Computed values

At the r²SCAN+rVV10 on rescaled r²SCAN geometries level, the P_i defect in TiSi2 (space group Cmcm, #63) (P pushes one Si aside and takes its lattice position, P2 atmosphere at 1 bar, barring compound formation) (remark: not checked against measurements; the lowest interstitial has a host atom off its site, which may take a high barrier to reach; in the undisturbed crystal it would dissolve less, bind to vacancies more strongly and perhaps move faster) shows a common logarithm of the equilibrium P-to-host atom ratio in solid solution at 100 °C of -50.3, a common logarithm of the equilibrium P-to-host atom ratio in solid solution at 400 °C of -29.9 and a common logarithm of the equilibrium P-to-host atom ratio in solid solution at 800 °C of -20.3.
At the LAK on r²SCAN geometries level, the metal with the most spin at an O vacancy (charge +1) in amorphous In-Ga oxide (In:Ga = 2:1) (remark: not checked against measurements; a learned potential made the glass; the isotropic part lacks core polarization; such forms are almost never the stable ones; most sites may ionize in a larger cell; some sites aren't minima in HSE06) shows an isotropic hyperfine coupling constant of ¹¹⁵In, mean over 10 sites where the atom is In of 2454 MHz, an A_iso(¹¹⁵In) (min. of 10 sites where that metal is In) of 1427 MHz, a maximum isotropic ¹¹⁵In hyperfine coupling constant among 10 sites where that atom is In of 4243 MHz, a ¹¹⁵In isotropic hyperfine constant a_iso, 1σ over 10 sites where that metal is In of 941 MHz, an A_iso, ¹¹⁵In (mean, 6 sites bonded to 4 O) of 2568 MHz and an A_iso, ¹¹⁵In (mean, 3 sites bonded to 5 O) of 2060 MHz.
At the r²SCAN+rVV10 level, a C atom (in C8H19N2Ta; bonded to 2 H, N and C; one of 2 alike) of the adsorbed product of the step O-H* + O-Ta(NtBu)(NEt2)2* → (O)2Ta(NtBu)(NEt2)* + HNEt2 (earlier: Ta(NtBu)(NEt2)3 binds at O-H and loses NEt2 as HNEt2) on a-InGaZnO4 (6.9 OH/nm²) (coverage = 0.86/nm2) (remark: one small patch, and a learned potential made the glass; the surface is metastable, as it has a lower form; the product may have lower forms) shows a min. C-H bond distance of 1.09 Å, a longest C-H bond distance of 1.10 Å, a C–N bond length of 1.47 Å, a C–C bond length of 1.52 Å and a height z (z = 0 at the top heavy atom of the adsorbate-free surface) of 3.7 Å.
At the ωB97X-D3(BJ) level, gaseous W(NH2NH)(CH3)5 shows a dipole moment of 4.27 D.
At the r²SCAN+rVV10 level, Hf(NMe2)4 adsorbed on AlN(10-10), with one F on each top Al and one H on each top N (associative (non-dissociative) adsorption at 1.08 nm⁻²) shows a deformation energy of the surface of 1.64 eV, a distortion energy of the adsorbate, E_dist,ads of 1.67 eV, a ΔE_int of the deformed adsorbate and slab of -4.29 eV and a nonlocal dispersion component of E_ads of -1.02 eV.
According to DFT-r2SCAN, near-interfacial oxygen vacancy in the Al2SiO5/GaN(0001) system (1.1 Å into the amorphous Al2SiO5 from interface 2, the N face, (000-1), of GaN against Al2SiO5, total charge 0, reaction: among the atoms of the O vacancy + H2, a step that breaks Al-Si and H-H and forms Al-H, Al-H, Al-H, O-Si and Si-H) (remark: one path at one site in one model; a more direct path may be much lower; not checked against measurements) has a forward activation energy of 1.83 eV and an activation energy for the reverse reaction, Ea,r of 2.03 eV.
According to r²SCAN molecular dynamics, the recoil ejection of S from the surface of MoS2 monolayer with 5.7 added O atoms/nm² (kick along the outward normal to the S atom, which has 2 S-Mo and 1 S-S bonds to the surface and lies 4.55 Å below the highest atom, 1.40 nm² cell at 0 K, one trajectory after a recoil of 6.802 eV) has an E⊥(S) at t = 8.56 fs of 5.64 eV, an E⊥(S) at t = 18.58 fs of 3.82 eV, an E⊥(S) at t = 28.56 fs of 2.74 eV, an E⊥(S) at t = 42.61 fs of 2.00 eV, an E⊥(S) at t = 58.8 fs of 1.42 eV and an E⊥(S) at t = 76.29 fs of 1.12 eV.
At the B2GP-PLYP-D3(BJ)//ωB97X-D3(BJ) level, the gas-phase dissociative ionization e⁻ + SbMe2(tBu) → SbMe(tBu) + CH3⁺ + 2 e⁻ (remark: not checked against measurements) shows a thermodynamic energy threshold E_thr at 0 K of 12.24 eV.